Computed values

## MgSnF6 (magnesium hexafluorostannate) (Fm-3m, cubic)
PBEsol results
density: 3.45 g cm⁻³

## BeHg3Te4 (P-43m, cubic)
r2SCAN+rVV10 results
density: 7.46 g cm⁻³
decomposition energy (negative if stable): 28 meV atom⁻¹
cohesive energy Ec: 2.22 eV per atom

## TiNBr (titanium nitride bromide) (R-3m, rhombohedral)
r2SCAN+D4 results
density: 4.83 g cm⁻³
decomposition energy (negative if stable): 55 meV atom⁻¹

## CdAgYP2 (P3m1, trigonal)
BEEF-vdW results
density: 5.76 g cm⁻³